Q: What does HSE06 give for Sr2YAg5Se6 in C2/m?
A: The calculated energy gap is 1.96 eV.